Sn2Au2Cs [I4/mmm, #139] | r²SCAN | crystal density 8.03 g/cc | formation energy with respect to competing phases 79 meV/atom | cohesive energy 3.03 eV atom⁻¹ | electronic density of states at the Fermi level N(EF) 0.41 per eV per atom
Os2YSi2 [I4/mmm, #139] | r²SCAN | formation energy from the elements -0.79 eV atom⁻¹
BeNaSb [P63/mmc, #194] | r²SCAN | formation energy from the elements -0.30 eV atom⁻¹
GaCuTeS [I212121, #24] | r²SCAN | mean atomic volume 22.7 Å^3/atom